DFT results

Formula & Symmetry & System & Functional & Remark & Result \\
\hline
monoclinic HfO2(-111) hydroxylated to 2.3 bridged and 2.3 terminal OH groups/nm² & - & N atom (bonded to 2 C and Sn; N-C 1.44 to 1.45 Å, N-Sn 2.08 Å) of intact adsorbed Sn(NMe2)4, surface concentration Γ = 0.76 nm⁻² & HSE06 ΔSCF on r2SCAN+rVV10 geometries & its lab check passed, but had no case like this; at best metastable, as a reacted form is lower & binding energy Eb of the nitrogen 1s level with respect to the vacuum level of the surface without adsorbates (calibrated to one measured line) 402.39 eV \\
Ge & Fd-3m, cubic & nickel replacing germanium at the Shockley partial of 90° character, Burgers vector 1/6⟨112⟩, line along ⟨110⟩, glide plane (111), core structure: glide set, with the single-period reconstruction, one defect per 16.1 Å of line & HSE06 on r2SCAN geometries & the same calculation in r2SCAN missed its lab check in Si; the clean core has a lower form, which was corrected for; an electronic state is unsure & defect–dislocation binding energy at EF = EV + 0.04 eV, positive for attraction 1.38 eV; defect–dislocation binding energy at EF = EV + 0.61 eV, positive for attraction 1.09 eV \\